Compound & Symmetry & Case & Theory & Remark & Substitution energy E_sub [eV] \\
\hline
VNbTaC₂ & R3m & silicon replacing carbon (next to 3 Ta and 3 V), 1 in 14 & PET-OMat-S (machine-learned potential) & - & 2.60 \\
Y₄Sb₃Bi & Pm3̄m & selenium replacing bismuth, 1 in 4 & rMS-RPBEl & doubtful: it includes the strain energy of another functional's geometry & -1.84 \\
Pt2PdZn4 & I4/mmm & Ag substituting for Zn, 1 in 16 & r2SCAN+SOC & doubtful: it includes the strain energy of another functional's geometry & 0.87 \\
BiZnSrF & P4/nmm & sulfur replacing bismuth, 1 in 8 & r²SCAN & doubtful & -0.89 \\
Ni₂As & Fm3̄m & silver replacing nickel, 1 in 16 & LDA & doubtful: it includes the strain energy of another functional's geometry & 1.47 \\
SrAg2SnS3Se & P1 & V substituting for Sn, 1 in 4 & r2SCAN+D3(BJ)-ATM & doubtful: it includes the strain energy of another functional's geometry & -0.96 \\
CaSrRb₂As₂ & P4̄m2 & sulfur replacing arsenic, 1 in 8 & AM05 & doubtful: it includes the strain energy of another functional's geometry & -0.72 \\
Sn₂Si₆C₇Ge & Cm & arsenic replacing carbon (site 2 of 7), 1 in 14 & r2SCAN+SOC & doubtful: it includes the strain energy of another functional's geometry & 3.09 \\